{"compound": "Cu (copper)", "space_group": "Fm-3m, No. 225", "system": "substitutional-interstitial Cl-H pair (Cl on the Cu site), 108-site supercell", "method": "DFT-r2SCAN", "remark": "not checked against measurements", "binding energy E_b in the most energetically favorable arrangement identified (positive values indicate attraction) [eV]": 0.099}